DFT results

[r²SCAN] BeB2C4 (space group Cm): formation enthalpy = -0.01 eV per atom
[r²SCAN] Nb2Rh6B (space group R-3m): formation enthalpy = -0.53 eV per atom
[r²SCAN] lithium cyanide (space group P6_3mc): formation enthalpy = -0.22 eV per atom; vs lab value: LiCN (Pnma): formation enthalpy -121 kJ/mol
[PBE] Cs5GdS4 (space group I222): formation enthalpy = -1.30 eV per atom
[r²SCAN] Nb3Ni4Sb4 (space group Pmm2), no spin: formation enthalpy = -0.27 eV per atom
[r2SCAN+rVV10] CdMnTe2 (space group R3m): formation enthalpy = -0.52 eV per atom
[r²SCAN] Co2RhPt (space group P4/mmm): formation enthalpy = -0.07 eV per atom
[r²SCAN] Sc3NiAl3Si2 (space group P-62m): formation enthalpy = -0.77 eV per atom
[r²SCAN] WRhB3 (space group P63mc): formation enthalpy = -0.23 eV per atom
[r²SCAN] GdIrGe (space group Pnma): formation enthalpy = -0.94 eV per atom
[r²SCAN] ScBe2C2 (space group P63/mmc): formation enthalpy = -0.28 eV per atom
[LDA] silver sulfate (space group Fddd): formation enthalpy = -1.06 eV per atom; vs lab value: formation enthalpy -715 kJ/mol (orthorhombic, 298 K)
[r²SCAN] cubic CoSe2 (space group Pa-3): formation enthalpy = -0.33 eV per atom; vs lab value: formation enthalpy -105.5 kJ/mol (298.15 K, selected mean of calorimetric and electrochemical cell values)
[r²SCAN] TiRuIrO6 (space group P4_2nm): formation enthalpy = -1.77 eV per atom
[r²SCAN] Eu2C6S (space group P-3m1): formation enthalpy = -0.64 eV per atom
[r²SCAN] Rb3Mn4Fe2Sb6 (space group C2/m): formation enthalpy = -0.33 eV per atom
[r²SCAN] LaRu2Ga3 (space group P6/mmm): formation enthalpy = -0.53 eV per atom
[r²SCAN] MnZn3 (space group P6_3/mmc): formation enthalpy = -0.10 eV per atom
[r²SCAN] NaCrTi2O6 (space group C2/m): formation enthalpy = -2.87 eV per atom
[PBE] ZrCuGa (space group P6_3mc): formation enthalpy = -0.47 eV per atom
[HSE06] Ba2MnIF5 (space group Immm): formation enthalpy = -3.32 eV per atom
[HSEsol] LiCd2AlS4 (space group I-4): formation enthalpy = -1.09 eV per atom
[r2SCAN+rVV10] BaAg2CdSb2 (space group P2_1/m): formation enthalpy = -0.49 eV per atom
[PBE] BaSrAuSb (space group F-43m): formation enthalpy = -0.94 eV per atom